Calculated properties

crystal	space group	case	functional	remark	result
m-hafnium(IV) oxide	-	interstitial Rh, charge +2, spin 1/2, about Ci symmetry, nucleus: Hf with 7 O at 2.04 to 2.25 Å and 1 Rh at 2.57 Å, 2.57 Å from the atom with the most spin, mean of 2 alike	HSE06 hybrid DFT	-	spin-up minus spin-down electron count in the atom's Voronoi cell -0.003 electrons; d-orbital spin population in the atom's PAW sphere -0.003 electrons
cubic gallium monophosphide	-	As substitutional on Ga, charge -1, spin 1/2, about C3v symmetry, nucleus: P with 4 Ga at 2.35 to 2.36 Å, 5.39 Å from the atom with the most spin, mean of 3 alike	DD-PBE0 on HSE06 geometries	a mean over unlike nuclei or directions	spin-up minus spin-down electron count in the atom's Voronoi cell 0.012 electrons
c-diindium trioxide	-	defect pair of a C substitutional on O and a F substitutional on O, charge 0, spin 1/2, about C1 symmetry, nucleus: In with 4 O at 2.11 to 2.23 Å and 1 C at 2.17 Å, 2.17 Å from the atom with the most spin	r2SCAN on HSE06 geometries	this charge is never the stable one	spin-up minus spin-down electron count in the atom's Voronoi cell 0.016 electrons
HfZrO4	Pc	Al on Hf's site next to interstitial H, polar orthorhombic phase, Hf and Zr in alternate (001) planes, charge -1, spin 1/2, about C1 symmetry, nucleus: Hf with 7 O at 2.06 to 2.34 Å, 3.28 Å from the atom with the most spin	DD-PBE0 on HSE06 geometries	this charge is never the stable one	spin-up minus spin-down electron count in the atom's Voronoi cell 0.076 electrons
zinc-blende gallium monoarsenide	-	defect pair of a Zn substitutional on Ga and an As vacancy, charge -1, spin 1/2, about Cs symmetry, nucleus: Ga with 3 As at 2.49 Å, with the most spin	PBEsol on HSE06 geometries	this charge is never the stable one	spin-up minus spin-down electron count in the atom's Voronoi cell 0.330 electrons
3C-carborundum	-	Zn substitutional on Si, 3C polytype, charge +1, spin 3/2, about Td symmetry, nucleus: Si with 4 C at 1.87 to 1.89 Å, 1.87 Å from the atom with the most spin, mean of 12 alike	PBEsol on HSE06 geometries	-	spin-up minus spin-down electron count in the atom's Voronoi cell 0.012 electrons
c-elemental silicon	-	defect pair of a C substitutional and an In substitutional, charge 0, spin 1/2, about Cs symmetry, nucleus: Si with 3 Si at 2.33 to 2.35 Å and 1 In at 2.56 Å, 4.05 Å from the atom with the most spin	HSE06 hybrid DFT	the cell is far too small for this state	spin-up minus spin-down electron count in the atom's Voronoi cell 0.008 electrons; s-orbital spin population in the atom's PAW sphere -0.001 electrons; spin-up minus spin-down p occupation in the atom's PAW sphere 0.003 electrons; d-orbital spin population in the atom's PAW sphere 0.001 electrons
hexagonal La2O3	P-3m1	Hf on La's site next to interstitial O, charge 0, spin 1/2, about Cs symmetry, nucleus: La with 7 O at 2.28 to 2.78 Å, 5.49 Å from the atom with the most spin	DD-PBE0 on HSE06 geometries	this charge is never the stable one	spin-up minus spin-down electron count in the atom's Voronoi cell 0.001 electrons
alpha-aluminum(III) oxide	-	Os substitutional on Al, charge +2, spin 3/2, about C3 symmetry, nucleus: Os with 6 O at 1.91 to 1.96 Å, part of the defect and with the most spin	HSE06 hybrid DFT	-	spin-up minus spin-down electron count in the atom's Voronoi cell 2.068 electrons; s-orbital spin population in the atom's PAW sphere 0.110 electrons; spin-up minus spin-down p occupation in the atom's PAW sphere 0.017 electrons; d-orbital spin population in the atom's PAW sphere 2.099 electrons; f-orbital spin population in the atom's PAW sphere -0.021 electrons
diamond-cubic germanium	Fd-3m, #227	interstitial Zn, at the measured lattice, charge +1, spin 1/2, about Td symmetry, nucleus: Ge with 4 Ge at 2.44 to 2.45 Å, 4.71 Å from the atom with the most spin, mean of 12 alike	PBEsol on HSE06 geometries	probably depends on the cell's size	spin-up minus spin-down electron count in the atom's Voronoi cell 0.007 electrons
hexagonal gallium mononitride	-	defect pair of a Cd substitutional on Ga and interstitial F, charge -1, spin 1/2, about C1 symmetry, nucleus: Cd with 4 N at 2.15 to 2.52 Å and 1 F at 2.37 Å, part of the defect, 2.52 Å from the atom with the most spin	PBEsol on HSE06 geometries	-	spin-up minus spin-down electron count in the atom's Voronoi cell 0.027 electrons
tetragonal rutile tin(IV) oxide	-	Ni substitutional on Sn, charge -2, spin 1, about D2h symmetry, nucleus: Sn with 6 O at 1.99 to 2.09 Å, 3.67 Å from the atom with the most spin, mean of 4 alike	HSE06 hybrid DFT	-	spin-up minus spin-down electron count in the atom's Voronoi cell 0.002 electrons; s-orbital spin population in the atom's PAW sphere 0.001 electrons; spin-up minus spin-down p occupation in the atom's PAW sphere 0.001 electrons; d-orbital spin population in the atom's PAW sphere 0.001 electrons
cubic yttrium sesquioxide	-	defect pair of a Ca substitutional on Y and a N substitutional on O, charge +1, spin 1/2, on the Y site with 6 O at a mean 2.28 Å, about C1 symmetry, nucleus: Y with 6 O at 2.24 to 2.35 Å, 5.01 Å from the atom with the most spin	HSE06 hybrid DFT	-	spin-up minus spin-down electron count in the atom's Voronoi cell 0.001 electrons; spin-up minus spin-down p occupation in the atom's PAW sphere 0.001 electrons; d-orbital spin population in the atom's PAW sphere 0.001 electrons
hafnon (hafnium(IV) silicate)	-	defect pair of a Si-on-Hf antisite and a Si-on-Hf antisite, charge +2, spin 1, about C1 symmetry, nucleus: Si with 4 O at 1.60 to 1.70 Å, 1.7 Å from the atom with the most spin	DD-PBE0 on HSE06 geometries	-	spin-up minus spin-down electron count in the atom's Voronoi cell -0.004 electrons
zirconium(IV) silicate	I4_1/amd, #141	defect pair of a P substitutional on Si and a Si vacancy, charge 0, spin 1/2, about Cs symmetry, nucleus: P with 4 O at 1.53 to 1.55 Å, part of the defect, 3.4 Å from the atom with the most spin	HSE06 hybrid DFT	-	spin-up minus spin-down electron count in the atom's Voronoi cell 0.000 electrons
sinoite (disilicon dinitride oxide)	-	vanadium substitutional on Si, charge -2, spin 3/2, about C1 symmetry, nucleus: Si with 1 O at 1.64 Å and 3 N at 1.65 to 1.76 Å, 3.28 Å from the atom with the most spin	PBEsol on HSE06 geometries	-	spin-up minus spin-down electron count in the atom's Voronoi cell 0.017 electrons